Calculated properties

1. Ba2PCl (R-3m, no. 166), -1.6% [11-20] uniaxial strain: revPBE+D3(BJ) energy relative to the unstrained cell 1.158 meV/atom, uniaxial stress, positive in tension -0.667 GPa
2. VIrSi2 (Pmc21, no. 26), -3% biaxial (001) strain at constant perpendicular cell length: r2SCAN meta-GGA (remark: doubtful) energy relative to the unstrained cell 42.65 meV/atom
3. Nb3V3As2 (R32, no. 155), under uniaxial strain of +1.6% in the [11-20] direction, other dimensions fixed: SevenNet-l3i5 (machine-learned potential) energy relative to the unstrained cell 3.669 meV/atom, uniaxial stress, positive in tension 4.763 GPa
4. ordered Sn0.5Ge0.5C7 (P-4m2, no. 115), (001) plane strained biaxially by -1%: RPBE+D3 energy relative to the unstrained cell 3.343 meV/atom, mean in-plane stress, positive in tension -6.732 GPa